Computed values

r²SCAN+rVV10 run on KZnPS4 in P21/m finished: formation energy from the elements = -0.78 eV per atom